First-principles data

[LAK on r2SCAN geometries] amorphous InGaZnO4, O atom (bonded to 3 Ga; 3.29 Å from the defect) at an O vacancy (charge 0; the missing O was bonded to 1 In, 2 Ga and 1 Zn; nearest metals Ga at 1.5 Å, Ga at 1.7 Å, Zn at 2.2 Å, In at 2.4 Å and Ga at 3.5 Å) (remark: such values missed their lab check; a learned potential made the glass): nuclear quadrupole coupling constant C_Q of ¹⁷O = 5.14 MHz
[transition-state theory on optB88-vdW//r2SCAN+rVV10] amorphous HfO2 with 6.7 OH per nm², (cyclopentadienyl)tris(dimethylamido)hafnium adsorbed on a full inhibitor layer of CF3COOH (bound by CF3COOH + OH* → C2O2F3* + H2O; 4.2 per nm²), 1.19 nm² cell (remark: not checked against measurements; one patch of a glass that a learned potential made; with estimated vibrations): Arrhenius E_des for intact molecular desorption at 250 °C = 0.88 eV, lg(k_des/s⁻¹), molecular desorption, T = 150 °C = 8.6, lg(k_des/s⁻¹), molecular desorption, T = 250 °C = 10.6, lg(k_des/s⁻¹), molecular desorption, T = 350 °C = 12.0
[r2SCAN] Ge (space group Fd3̄m, cubic), Cu interstitial at the Lomer dislocation, Burgers vector 1/2⟨110⟩, line along ⟨110⟩, glide plane (001), core structure: 5/7 ring, one defect per 16.1 Å of line (remark: the crystal between the cell's cores is strongly sheared): nearest-neighbor distance of Cu at the dislocation core, charge state +1 = 2.48 angstrom, net atomic charge of Cu at the dislocation core from Löwdin population analysis, charge state +1 = 0.77 e, lowest-energy site to core center distance (q = +1) = 2.5 angstrom, Voronoi excess volume, before segregation, of its most favourable core site at charge +1 = 13.9 %
[a collision-limit estimate on r2SCAN-D4//PBE0-D3(BJ)] gas-phase reaction [CoBr2]2 → 2 CoBr2 (remark: not checked against measurements; a ground state's spin is unsure): upper limit of log10 k∞ (k∞ in s⁻¹) at 200 °C = 3.6, upper limit of log10 k∞ (k∞ in s⁻¹) at 300 °C = 6.0, upper limit of log10 k∞ (k∞ in s⁻¹) at 400 °C = 7.8
[r2SCAN-D4//ωB97X-D3(BJ)] gaseous BrCN, name: cyanogen bromide (remark: not checked against measurements): adiabatic electron affinity EA_ad = 1.46 eV, first VDE of the corresponding monoanion = 3.78 eV
[r2SCAN] a-Ga-Zn-O (cation ratio Ga:Zn = 2:1), O atom (bonded to 3 Ga; 2.97 Å from the defect) at interstitial H (charge -1; as H on metal; nearest metals Zn at 1.6 Å, Zn at 1.7 Å, Zn at 2.4 Å, Zn at 2.8 Å and Ga at 3.5 Å) (remark: such values missed their lab check; a learned potential made the glass; usually not the lowest form at this charge; includes a lasting rearrangement of the glass): nuclear quadrupole coupling constant C_Q of ¹⁷O = 5.01 MHz, EFG asymmetry parameter η = 0.61
[ωB97M-V//ωB97X-D3(BJ)] gas-phase dissociative electron attachment e⁻ + Si(vinyl)F2 → SiF2⁻ + C2H3 (remark: not checked against measurements): reaction threshold energy from thermochemistry at 0 K = 1.72 eV
[r2SCAN+rVV10] clean Y₂O₃(111), bixbyite (D5_3) structure, top Y atom (originally bonded to 5 O) carrying 1 acnac (the surface has 1 H on its O atoms; acnac = 4-iminopent-2-en-2-olate), periodic surface cell, 1.94 nm² in area (remark: a state may be metastable): Bader net atomic charge (NAC) of Y = 2.22 e, total net charge on the ligands (Bader) = -0.84 e, outward relaxation of the Y atom = 0.05 angstrom, shortest yttrium–surface bond length = 2.20 angstrom, no. of Y-surface bonds left = 5